First-principles data

1. orthorhombic InSbS3 (Cmc21), lattice parameters set to InSbSe3 values: r2SCAN+D3(BJ) mean distance to the closest neighbouring atom 2.631 Å, mean distance between the S site and its first-shell neighbors 2.780 Å
2. trigonal RbMgInCl6 (P312), lattice parameters set to RbMgBiCl6 values: r²SCAN mean distance to the closest neighbouring atom 2.655 Å, average of the 6 shortest interatomic distances from the In site 2.562 Å
3. monoclinic YInSc2Ga2N6 (Cm), lattice parameters set to YInSc2Al2N6 values: r²SCAN mean distance to the closest neighbouring atom 2.150 Å, average of the 6 shortest interatomic distances from the Ga site 2.173 Å
4. tetragonal CZTSe (I-42m), +2% equibiaxial strain in (110), other strain components zero: r²SCAN mean distance to the closest neighbouring atom 2.470 Å, shortest bond length from Zn to its first coordination sphere 2.500 Å, longest Zn–neighbour distance in the first coordination sphere 2.515 Å
5. Cs3KLi2P2 (Pm), +2.25% shear strain between [001] and [010]: r²SCAN mean distance to the closest neighbouring atom 2.998 Å, shortest bond length from Cs to its first coordination sphere 3.577 Å, longest Cs–neighbour distance in the first coordination sphere 4.641 Å
6. orthorhombic Ca2Al2In (Immm), lattice parameters set to Ca2Zn2In values: r²SCAN mean distance to the closest neighbouring atom 2.850 Å, average of the 3 shortest interatomic distances from the Al site 2.686 Å
7. rhombohedral ordered In0.5Ga0.5P (R3m), lattice parameters set to InGaAs2 values: r²SCAN mean distance to the closest neighbouring atom 2.506 Å, average of the 4 shortest interatomic distances from the P site 2.554 Å
8. smithsonite (ZnCO3) (R-3c), -3% biaxial strain in the (11-20) plane, other dimensions held: r²SCAN mean distance to the closest neighbouring atom 1.429 Å, shortest bond length from C to its first coordination sphere 1.278 Å, longest C–neighbour distance in the first coordination sphere 1.278 Å
9. orthorhombic chromium monoboride (Cmcm), [100], [010] shear strain component = +3.6%: r²SCAN mean distance to the closest neighbouring atom 1.953 Å, shortest bond length from Cr to its first coordination sphere 2.135 Å, longest Cr–neighbour distance in the first coordination sphere 2.259 Å
10. trigonal Ca2GeSe3 (P-3m1), lattice parameters set to Ca2SnSe3 values: r²SCAN mean distance to the closest neighbouring atom 2.982 Å, average of the 6 shortest interatomic distances from the Ge site 2.944 Å
11. rhombohedral magnesium metagermanate (R32), lattice parameters set to MgSiO3 values: r²SCAN mean distance to the closest neighbouring atom 1.868 Å, average of the 6 shortest interatomic distances from the Ge site 1.867 Å
12. rhombohedral ordered ScZn0.75Mg0.25 (R-3m), lattice parameters set to Sc4Zn3Al values: r²SCAN mean distance to the closest neighbouring atom 2.818 Å, average of the 14 shortest interatomic distances from the Mg site 3.090 Å
13. tetragonal Zr2Pt2GaSb (I-42d), +2.4% strain along the [110] axis, no transverse cell relaxation: r²SCAN mean distance to the closest neighbouring atom 2.693 Å, shortest bond length from Pt to its first coordination sphere 2.671 Å, longest Pt–neighbour distance in the first coordination sphere 2.825 Å
14. Mg2SSe (I-42d), -3% biaxial strain in the (001) plane, other dimensions held: r²SCAN mean distance to the closest neighbouring atom 2.434 Å, shortest bond length from Mg to its first coordination sphere 2.408 Å, longest Mg–neighbour distance in the first coordination sphere 2.512 Å
15. hexagonal Ru3Sb (P63/mmc): r²SCAN mean distance to the closest neighbouring atom 2.724 Å, a-axis length 5.635 Å, lattice parameter c 4.383 Å, average of the 12 shortest interatomic distances from the Ru site 2.772 Å
16. trigonal Cu2In2Sn (P-3m1), lattice parameters set to Rh2In2Sn values: r²SCAN mean distance to the closest neighbouring atom 2.698 Å, average of the 11 shortest interatomic distances from the Cu site 2.869 Å
17. tetragonal KAgSe (P4/nmm), [001], [110] shear strain component = +5.4%: HSE06 mean distance to the closest neighbouring atom 2.966 Å, shortest bond length from Se to its first coordination sphere 2.794 Å, longest Se–neighbour distance in the first coordination sphere 2.825 Å
18. rhombohedral Cd2Zn3S2Te3 (R3m), +2.4% equibiaxial strain in (0001), other strain components zero: HSE06 mean distance to the closest neighbouring atom 2.592 Å, shortest bond length from Zn to its first coordination sphere 2.355 Å, longest Zn–neighbour distance in the first coordination sphere 2.685 Å
19. orthorhombic BiN2F5 (Immm), [010], [100] shear strain component = +3.6%: r2SCAN+D3(BJ) mean distance to the closest neighbouring atom 1.767 Å, shortest bond length from F to its first coordination sphere 1.963 Å, longest F–neighbour distance in the first coordination sphere 2.139 Å
20. HfAlS (P4/nmm), on the lattice of HfGaS: r²SCAN mean distance to the closest neighbouring atom 2.599 Å, average of the 4 shortest interatomic distances from the Al site 2.517 Å
21. chalcopyrite zinc germanium arsenide, +3.6% equibiaxial strain in (001), other strain components zero: r²SCAN mean distance to the closest neighbouring atom 2.499 Å, shortest bond length from Ge to its first coordination sphere 2.492 Å, longest Ge–neighbour distance in the first coordination sphere 2.492 Å
22. Lu3AlC2F4 (Cm), on the lattice of Lu3ScC2F4: r²SCAN mean distance to the closest neighbouring atom 2.178 Å, average of the 6 shortest interatomic distances from the Al site 2.320 Å
23. rhombohedral NaSrTeI (R3m), lattice parameters set to NaCaTeI values: r²SCAN mean distance to the closest neighbouring atom 3.169 Å, average of the 6 shortest interatomic distances from the Sr site 3.281 Å
24. trigonal CaScCu2Si2 (P-3m1), lattice parameters set to CaScCu2Ge2 values: r²SCAN mean distance to the closest neighbouring atom 2.621 Å, average of the 3 shortest interatomic distances from the Si site 2.435 Å